[rev-vdW-DF2] a bilayer of ZrSSe (S-Zr-Se from the bottom) on HfSe2 in AbC BaC stacking, sites lettered from the bottom, anions in capitals, strained to a common lattice (remark: not checked against measurements; sensitive to the choice of valence shells): total energy relative to the AbC AcB stacking = -3.80 meV per unit cell, vdW gap d_vdW (atomic plane to atomic plane) = 3.048 angstrom
[r2SCAN+rVV10] a bilayer of PtSSe (S-Pt-Se from the bottom) with its upper layer shifted 5/12 of the cell's long diagonal from AbC CbA stacking, sites lettered from the bottom, anions in capitals, AbC AcB is at 1/3 (remark: not checked against measurements): total energy relative to the AbC AcB stacking = 12.09 meV per unit cell, vdW gap d_vdW (atomic plane to atomic plane) = 3.036 angstrom, ΔV (top vacuum − bottom vacuum) = 1320.0 mV
[rev-vdW-DF2] MgCl2 (top)/ZrS2 (bottom) bilayer with antiparallel alignment and AbC BaC stacking, stacking listed bottom to top, anions in uppercase, layers strained to a common in-plane lattice constant (remark: not checked against measurements): total energy relative to the AbC AcB stacking = 8.25 meV per unit cell, vdW gap d_vdW (atomic plane to atomic plane) = 3.103 angstrom, ΔV (top vacuum − bottom vacuum) = 80.1 mV, rigid-layer shear mode frequency = 16.4 1/cm, wavenumber of the rigid-layer breathing mode = 40.8 1/cm
[optB86b-vdW] AbC BaC-stacked PtSSe on SnS2, with PtSSe ordered S-Pt-Se from the bottom, stacking listed bottom to top, anions in uppercase, layers strained to a common in-plane lattice constant (remark: not checked against measurements; sensitive to the choice of valence shells): total energy relative to the AbC AcB stacking = -5.06 meV per unit cell, vdW gap d_vdW (atomic plane to atomic plane) = 2.818 angstrom